- zirconium tin oxide (ZrSnO4) (P2/c, no. 13): r²SCANh (remark: without LO-TO splitting) ω_max(Γ) 765 cm⁻¹
- CaSmMgNbO6 (Pc, no. 7): HSE06 (remark: 4f levels left out) computed band-gap energy 5.4 eV
- cesium sodium gallium hydride (CsNaGa2H8) (R-3, no. 148): r2SCAN formation energy from the elements -0.2 eV atom⁻¹
- zirconium tin telluride (ZrSnTe4) (Cmc21, no. 36): perturbation theory (r²SCAN) ε_∞ used in AMSET 12.7
- Li2MnSnSe4 (I-4): derived from displacements and Berry phases for the dielectric response (r²SCAN) mean polar phonon frequency 174 cm⁻¹
- Cu2BeGeS4 (I-4, no. 82), temperature: 600, bands: hse06, carriers: holes, doping: 19: phonons at Γ and the response to a field (r²SCAN) DC dielectric constant specified in the AMSET settings 9.8, polar phonon effective energy ħω_eff 48 meV
- Cu2MgSiTe4 (I-42m, no. 121): HSE06 with spin-orbit coupling E_g,dir − E_g (HSE06+SOC) 0.07 eV, HSE06 band gap reduction due to spin-orbit coupling 0.22 eV
- Li2Ca3N6 (P63/mcm): r2SCAN density ρ 2.67 g/cm^3, energy above the convex hull of competing phases 74 meV per atom, cohesive energy E_c 4.03 eV atom⁻¹, DOS(E_F) 0.24 per eV per atom